Computed values

With HSE06, we obtain for Hf<sub>2</sub>O<sub>3</sub>Zr (P-62m) (temperature: 300) (remark: k-mesh untested) a lattice thermal conductivity in its best direction at 300 K by the Boltzmann equation in HSE06 of 26.08 W/(m K), a mean lattice thermal conductivity with one isotope of each element at 300 K by the Boltzmann equation in HSE06 of 26.39 W/(m K), a lattice thermal conductivity along a at 300 K by the Boltzmann equation in HSE06 of 26.08 W/(m K), a lattice thermal conductivity along b at 300 K by the Boltzmann equation in HSE06 of 26.08 W/(m K) and a lattice thermal conductivity along c at 300 K by the Boltzmann equation in HSE06 of 23.30 W/(m K).

Calculations on CsCl2F (Pnma) with r²SCAN yield a density of 3.27 g/cm³, an energy above competing phases of 1 meV/atom and a cohesive energy of 2.59 eV/atom.